## MnPtO₃ (R3̄, no. 148)
LDA results
remark: doubtful: it includes the strain energy of another functional's geometry
energy of formation: -1.12 eV/atom